{"compound": "α-cristobalite SiO2(101) slab bearing 4.9 single silanols (≡Si-OH) per square nanometer of surface", "system": "band of the O-H stretch of weakly hydrogen-bonded OH bonded to Si (3 modes per cell) at the reacting site before the step La-O-H* + HfCl4 → La-O-HfCl3* + HCl (earlier: LaCp3 binds at O-H and loses Cp as CpH, then H2O replaces the grafted group's Cp with OH, releasing CpH (twice)), 1.6 nm² per periodic cell", "method": "rev-vdW-DF2", "remark": "not checked against measurements; other bonds also changed, which the equation doesn't show", "IR intensity per cell with the field normal to the surface [km/mol]": 30}
{"compound": "H3O⁺-mediated Si–O bond hydrolysis in Si(OSiH3)F2–OSiH3 (SiO2 cluster model) in aqueous solution", "system": "2 extra explicit H2O, [etchant] = 1 M, associative pathway", "method": "LC-ωPBE-D3(BJ)/SMD//B3LYP-D4", "remark": "this method missed its lab check; probably too high, as the hydronium must stay beside the bond", "G_rel of the 3rd TS (Si–O bond scission with H transfer, T = 25 °C, zero at isolated reactants) [kJ/mol]": 86.3, "G(product complex) − G(separated reactants) at 25 °C [kJ/mol]": 50.6}
{"compound": "3C-silicon carbide", "system": "H–H complex (H(i)–H(i)), 3C polytype, charge 0, Cs symmetry, local vibrational mode: the 2nd highest of 5, mainly a stretch of Si-H", "method": "RPBE at r2SCAN's lattice", "vibrational frequency in the harmonic approximation [cm⁻¹]": 2178}
{"compound": "amorphous In2O3", "system": "O atom (bonded to 3 In; 3.05 Å from the defect) at an O vacancy holding one H (charge +1; as H on metal; the missing O was bonded to 4 In; nearest metals In at 2.0 Å, In at 2.1 Å, In at 2.2 Å, In at 2.9 Å and In at 3.5 Å)", "method": "HSE06 on r2SCAN geometries", "remark": "such values missed their lab check; a learned potential made the glass", "¹⁷O NMR quadrupolar coupling parameter C_Q [MHz]": 5.30}